Calculated properties

Compound & Symmetry & Case & Theory & Calculated E$_g$^dir [eV] \\
\hline
AlGaSe$_4$Zn & I$\bar{4}$ & on the lattice of ZnGaAlS4 & HSE06@PBE & 3.073 \\